r2SCAN predicts that tetragonal HfNb₂O₆ [P4₂/mnm] has a volume per atom of 12.1 Å^3/atom.
r2SCAN gives V_Si⁰ in triclinic Ge₇Si₂₅ [P1] (Si-rich chemical potentials) a defect formation enthalpy ΔH_f of 3.35 eV.
r2SCAN+rVV10 gives CuAu-ordered copper thiogallate(001) surface (remark: may be polar) a γ_surf of 1.63 J/m².
r2SCAN gives rhombohedral LiSrYbAlSbSe₂ [R3̄m] a volume per atom of 26.2 Å^3/atom.
r2SCAN gives Ta2IrAl3 [R-3m] a net magnetic moment μ of 0.00 μB per atom.
r2SCAN predicts that hexagonal Cs₃Ta₈Te₄Se₆S₆ [P6̄m2] has an enthalpy of formation of -1.10 eV atom⁻¹.
HSE06 gives cubic Bi₁₃O₂₀ [P23] an enthalpy of formation of -1.06 eV atom⁻¹.
an estimate of Ce³⁺'s light (r2SCAN+U ΔSCF and a learned potential's force constants, scaled to measurement) predicts that triclinic Gd₈Lu₄Al₁₇Si₃O₄₅N₃ [P1] has a predicted energy of the 5d–4f luminescence of Ce³⁺ of 1.95 eV.
r2SCAN predicts that monoclinic YbAlV₂O₈(101̄) surface [C2/m] has a γ_surf of 0.65 J/m².
r2SCAN predicts that triclinic NaWO₃(001) surface [P1̄] has a γ_surf of 0.43 J/m².
r2SCAN+U predicts that triclinic Cr₇IrTa₈O₃₂ [P1] (remark: the magnetic order is undecided) has a net magnetic moment μ of 0.06 μB per atom.
r2SCAN+rVV10 predicts that orthorhombic Cu₂CdSiS₄ [Pnma] has an enthalpy of formation of -0.61 eV atom⁻¹.
r2SCAN predicts that VRh [P4/mmm] has a K_0 of 254 GPa.
G0W0 with the Bethe-Salpeter equation (from r2SCAN) gives Sc3RhS6 [Fdd2] a computed optical gap E_opt from G_0W_0 plus the Bethe-Salpeter equation of 1.99 eV, a lowest direct excitonic transition energy from G₀W₀ and the Bethe–Salpeter equation of 2.00 eV and a computed binding energy of the exciton associated with the optical gap of 0.40 eV.
r2SCAN predicts that hexagonal ordered Hf₀.₅Ti₀.₅B₂ [P6/mmm] has a volume per atom of 9.2 Å^3/atom.
r2SCAN predicts that cubic RbW₂O₆(110) surface [Fd3̄m] has a γ_surf of 0.69 J/m².